loss of one H from BHOC(CH₃)(CHC(CH₃)(O))* to form BOC(CH₃)(CHC(CH₃)(O))* and H* on molybdenum (110) by optB88-vdW//rev-vdW-DF2 (remark: the same calculation in rev-vdW-DF2 missed its lab check) -> forward activation barrier from the adsorbed reactant 0.33 eV
*H₂O → *OH + *H over Ru(10-11) by RPBE//rev-vdW-DF2 -> forward activation barrier from the adsorbed reactant 0.87 eV, apparent activation energy relative to the gas-phase reactant 0.61 eV